| formula | space group | method | remark | energy of mixing from RaSnF6 and RaSnCl6 in the R-3 structure [meV/atom] |
|---|---|---|---|---|
| RaSnCl₅F | Cm | DFT (r2SCAN) | doubtful: the cell and its end members may not have kept one structure | 3.507 |